DFT results

## CdSb₂(100) surface (Pna2₁, #33), 11.3 Å thin film
PBE results
surface energy σ: 0.2 J m-2

## NiAs-type zirconium monotelluride(11-20) surface, 3.7 Å thin film
LDA results
remark: doubtful: it includes the strain energy of another functional's geometry
surface energy σ: 1.1 J m-2